a mean-field microkinetic model on optB88-vdW//rev-vdW-DF2 (worse than guessing on published processes) gives thermal ALD of CoAl on Al/Co-terminated CoAl(110) from Co(iPr-amd)2, then Al(C2H5)3 (doses: 10 Pa for 2 s then 100 Pa for 10 s, with 5 s purges, iPr-amd: N,N'-diisopropylacetamidinate) (remark: this model missed its lab check; the precursor already loosens a ligand as it lands; the model has no sink for the precursor's carbon, so any that stays limits growth; no growth of CoAl, with solid AlN favoured; that may be false, as this functional puts deposition too far uphill; the co-reactant alone keeps depositing its own metal; not yet steady) a net Al growth per cycle (300 °C) of 0.23 atoms/nm² and a net Co growth per cycle (300 °C) of 0.00 atoms/nm².

a mean-field microkinetic model on RPBE//rev-vdW-DF2 (worse than guessing on published processes) predicts that thermal ALD of TiAl on Al-terminated γ-TiAl(110) from Ti(N(CH3)2)3Cp, then Al(C2H5)3 (doses: 10 Pa for 2 s then 100 Pa for 10 s, with 5 s purges) (remark: this model missed its lab check; the model has no sink for the precursor's carbon, so any that stays limits growth; no growth of TiAl, with solid TiC favoured; that may be false, as this functional puts deposition too far uphill) has a net Al growth per cycle (200 °C) of 0.00 atoms/nm² and a net Ti growth per cycle (200 °C) of 0.00 atoms/nm².

a mean-field microkinetic model on optB88-vdW//rev-vdW-DF2 (worse than guessing on published processes) gives thermal ALD of CuAl2 on Al-terminated θ-CuAl2(001) from [CuCl]3, then Al(CH3)3 (doses: 10 Pa for 2 s then 100 Pa for 10 s, with 5 s purges) (remark: this model missed its lab check; growth from the precursor alone may be false; saturation is unsure, as dense layers rebuild the surface; self-limited growth, off the film's composition, with solid C favoured) a net Al growth per cycle (100 °C) of 0.00 atoms/nm², a net Cu growth per cycle (100 °C) of 0.32 atoms/nm², a net Al growth per cycle (200 °C) of 0.00 atoms/nm², a net Cu growth per cycle (200 °C) of 0.50 atoms/nm², a net Al growth per cycle (300 °C) of 0.77 atoms/nm² and a net Cu growth per cycle (300 °C) of 5.8 atoms/nm².

a mean-field microkinetic model on r2SCAN+rVV10//rev-vdW-DF2 (worse than guessing on published processes) gives thermal ALD of RuAl on Al-terminated RuAl(100) from Ru(chd)(CO)3, then Al(C2H5)3 (doses: 10 Pa for 2 s then 100 Pa for 10 s, with 5 s purges, chd: 1,3-cyclohexadiene) (remark: this model missed its lab check; growth from the precursor alone may be false; the model has no sink for the precursor's carbon, so any that stays limits growth; no growth of RuAl, with solid C favoured; that may be false, as this functional puts deposition too far uphill; the co-reactant alone keeps depositing its own metal; not yet steady) a net Al growth per cycle (200 °C) of 0.0056 atoms/nm² and a net Ru growth per cycle (200 °C) of 0.00 atoms/nm².

a mean-field microkinetic model on r2SCAN+rVV10//rev-vdW-DF2 (worse than guessing on published processes) predicts that thermal ALD of Al3Ti on Al-terminated Al3Ti(110) from Ti(N(CH3)2)2Cl2, then AlH(CH3)2 (doses: 10 Pa for 2 s then 100 Pa for 10 s, with 5 s purges) (remark: this model missed its lab check; growth from the precursor alone may be false; the model has no sink for the precursor's carbon, so any that stays limits growth; saturation is unsure, as dense layers rebuild the surface; the cycles deposit an excess of the co-reactant's metal, off the film's composition, with solid AlN favoured; the co-reactant alone keeps depositing its own metal) has a net Al growth per cycle (200 °C) of 140 atoms/nm² and a net Ti growth per cycle (200 °C) of 0.48 atoms/nm².

a mean-field microkinetic model on rev-vdW-DF2 (worse than guessing on published processes) predicts that thermal ALD of NiAl on Al/Ni-terminated NiAl(110) from Ni(PF3)4, then AlCl3, then H2 (doses: 10 Pa for 2 s then 100 Pa for 10 s then 100 Pa for 10 s, with 5 s purges) (remark: this model missed its lab check; no growth of NiAl; that may be false, as this functional puts deposition too far uphill; the amount may depend on the film's assumed reach; not yet steady) has a net Al growth per cycle (400 °C) of -0.0083 atoms/nm² and a net Ni growth per cycle (400 °C) of 0.00 atoms/nm².

a mean-field microkinetic model on optB88-vdW//rev-vdW-DF2 (worse than guessing on published processes) gives thermal ALD of Al3Ta on Al-terminated Al3Ta(110) from TaCp(CO)4, then Al(N(CH3)2)3, then H2 (doses: 10 Pa for 2 s then 100 Pa for 10 s then 100 Pa for 10 s, with 5 s purges) (remark: this model missed its lab check; the model has no sink for the precursor's carbon, so any that stays limits growth; no growth of Al3Ta, with solid AlN favoured; that may be false, as this functional puts deposition too far uphill) a net Al growth per cycle (300 °C) of 0.00 atoms/nm² and a net Ta growth per cycle (300 °C) of 0.00 atoms/nm².

a mean-field microkinetic model on optB88-vdW//rev-vdW-DF2 (worse than guessing on published processes) predicts that thermal ALD of RhAl on Al/Rh-terminated RhAl(110) using RhF$_6$, Al(CH$_3$)$_2$Cl and H$_2$ in sequence (doses: 10 Pa for 2 s then 100 Pa for 10 s then 100 Pa for 10 s, with 5 s purges) (remark: this model missed its lab check; saturation is unsure, as dense layers rebuild the surface; self-limited growth; the amount may depend on the film's assumed reach; the cycles swing, perhaps falsely, and their mean is taken) has a net Al growth per cycle (400 °C) of 2.7 atoms/nm² and a net Rh growth per cycle (400 °C) of 2.9 atoms/nm².

a mean-field microkinetic model on RPBE//rev-vdW-DF2 (worse than guessing on published processes) predicts that thermal ALD of IrAl on Al/Ir-terminated IrAl(110) from Ir(EtCp)(cod), then Al(CH3)3 (doses: 10 Pa for 2 s then 100 Pa for 10 s, with 5 s purges, cod: 1,5-cyclooctadiene) (remark: this model missed its lab check; the model has no sink for the precursor's carbon, so any that stays limits growth; no growth of IrAl, with solid C favoured; that may be false, as this functional puts deposition too far uphill) has a net Al growth per cycle (400 °C) of 0.00 atoms/nm² and a net Ir growth per cycle (400 °C) of 0.00 atoms/nm².